DFT results

* PtPdCr6N2 [No. 225], +4.5% shear deformation between [001] and [110]: DFT-r2SCAN (remark: doubtful: two programs disagree under PBEsol) average DOS within approximately ±0.2 eV of the Fermi level 0.764 states/eV per atom, largest local magnetic moment (spin contribution) 1.629 μB, total energy per atom referenced to zero strain -63.91 meV per atom
* NbRu3 [P63/mmc]: DFT-r2SCAN average DOS within approximately ±0.2 eV of the Fermi level 1.296 states/eV per atom
* LaCuSi2 [R-3m]: vdW-DF3-opt1 average DOS within approximately ±0.2 eV of the Fermi level 0.296 states/eV per atom, Fermi-surface average of v_F 5.023 10⁵ m/s
* Y2IrNiB2N2 [P-4m2]: HLE17 average DOS within approximately ±0.2 eV of the Fermi level 0.324 states/eV per atom
* CuSrGe [No. 194], (11-20) biaxial strain, ε = +1.6%: BEEF-vdW average DOS within approximately ±0.2 eV of the Fermi level 0.806 states/eV per atom, total energy per atom referenced to zero strain 2.797 meV per atom, average in-plane stress (tensile positive) 1.258 GPa
* Ti3S3Se2Te [No. 146], uniaxial [0001] strain of +3.6%: HSE06+D3(BJ) average DOS within approximately ±0.2 eV of the Fermi level 0.163 states/eV per atom, total energy per atom referenced to zero strain 4.111 meV per atom, uniaxial stress (+ tensile, − compressive) 1.707 GPa
* ZnCo2V [No. 123], +1.5% shear deformation between [110] and [001]: DFT-PBEsol average DOS within approximately ±0.2 eV of the Fermi level 1.227 states/eV per atom, Fermi-surface average of v_F 1.619 10⁵ m/s, total energy per atom referenced to zero strain 0.694 meV per atom, shear stress component 1.333 GPa
* PdNb2Si2 [No. 71], uniaxial [100] strain of +1.5%: DFT-HSE06 average DOS within approximately ±0.2 eV of the Fermi level 0.217 states/eV per atom, total energy per atom referenced to zero strain 2.528 meV per atom, uniaxial stress (+ tensile, − compressive) 3.589 GPa
* Zr6N [P-31m]: DFT-r2SCAN average DOS within approximately ±0.2 eV of the Fermi level 0.781 states/eV per atom
* SnTiSe4 [No. 12], (100) biaxial strain, ε = -1.2%: r2SCAN+D3(BJ) average DOS within approximately ±0.2 eV of the Fermi level 0.245 states/eV per atom, total energy per atom referenced to zero strain 2.020 meV per atom, average in-plane stress (tensile positive) -1.173 GPa
* TiPt2S2Se4 [P3m1], -0.5% biaxial strain in the (0001) plane: optB88-vdW average DOS within approximately ±0.2 eV of the Fermi level 0.242 states/eV per atom
* ZnCu2Au [No. 47]: r2SCAN+rVV10 (remark: doubtful: the average over energy may be far from the value at the Fermi level itself, and can even change the other way) average DOS within approximately ±0.2 eV of the Fermi level 0.279 states/eV per atom